Calculated properties

Within r²SCAN, Zr2PdGe2 [P4/mbm] is found to have a number of 4p electrons per germanium atom in filled states of 2.9 and an EF-referenced center of mass of the occupied Ge 4p partial DOS of -3.78 eV.
Within r²SCAN, the rhodium telluride Rh7Te [Fm-3m] is found to have a number of 4d electrons per rhodium atom in filled states of 8.2, an EF-referenced center of mass of the occupied Rh 4d partial DOS of -2.91 eV, a number of 5s electrons per tellurium atom in filled states of 1.7, an EF-referenced center of mass of the occupied Te 5s partial DOS of -13.23 eV, a number of 5p electrons per tellurium atom in filled states of 3.5 and an EF-referenced center of mass of the occupied Te 5p partial DOS of -6.58 eV.